DFT results

- BaMn2PbGe (space group Cmcm): PBEsol+SOC (remark: not the ground state) net magnetization 1.3 μB/atom
- Cu3Au-type PtNi3, (110) in-plane biaxial strain of +2%: MGGAC net magnetization 0.7 μB/atom; vs lab value: unstrained PtNi3 (Cu3Au type, Pm-3m): saturation moment per atom = 0.415 μB (0 K, ordered state)
- Fe4CoGa (space group P4/mmm): HSE06 net magnetization 2.3 μB/atom
- NaPVO4 (space group I-4), lattice fixed to that of NaBVO4: OFR2 net magnetization 0.4 μB/atom